DFT results

formula; system; method; remark; bulk modulus (Voigt–Reuss–Hill average) [GPa]; arithmetic mean of the Voigt and Reuss shear moduli [GPa]
monoclinic (P21/c) Hf0.75Zr0.25O2 with uncompensated vacancies on 3.12% of the O sites; stress-free, one quasi-random Hf24Zr8O62 cell; r2SCAN+rVV10; not checked against measurements; 174; 99
tetragonal (P42/nmc) HfO2 with Co on 9.38% of the cation sites and compensating vacancies on 4.69% of the O sites; stress-free, one quasi-random Hf29Co3O61 cell; r2SCAN+rVV10; "not checked against measurements; the tetragonal cell is distorted, and is tetragonal only on average"; 216; 89
Pca2₁ HfO2 with an uncompensated oxygen-vacancy concentration of 6.25% of the O sublattice; fully relaxed Hf32O60 supercell; LDA; not checked against measurements; 207; 113
monoclinic Hf0.5Zr0.5O2 of space group P21/c doped with Al (6.25% of cation sites) and Gd (6.25% of cation sites), compensated by vacancies on 3.12% of O sites; stress-free, Hf14Zr14Al2Gd2O62 SQS supercell, one configuration; r2SCAN+rVV10; "not checked against measurements; a more distorted form of the stress-free monoclinic phase is lower"; 204; 91